Computed values

[PBEsol on r2SCAN+rVV10 geometries] slab model of the orthorhombic Pca21 Hf0.5Zr0.5O2 (100) surface (free-standing, 6 cation layers), c the polar axis, planes alternately Hf and Zr, 1×2 in-plane supercell, bare, 1 Hf replaced by Be and 1 missing O per 51 Å² cell, dopants in the middle layers (remark: not checked against measurements; the doped film is only metastable; includes a rearrangement of a face): solution energy per Be, taking up wurtzite BeO and giving off monoclinic HfO2 = 2.910 eV per Be